DFT results

tungsten disilicide, [1-11]-oriented step edge on the (110) face, C11b, (1×1), step height one layer / LDA on rescaled PBEsol geometries (remark: not checked against measurements; not resolved from the numerical error) / prefactor A of the repulsive energy per unit length A/w² between steps a distance w apart -128 meV Å
cobalt disilicide, B step edge (close-packed, triangular microfacet) on the (111) face, structure fluorite, unreconstructed, step height 1 layer / LDA on rescaled PBEsol geometries (remark: not checked against measurements; not resolved from the numerical error) / prefactor A of the repulsive energy per unit length A/w² between steps a distance w apart 375 meV Å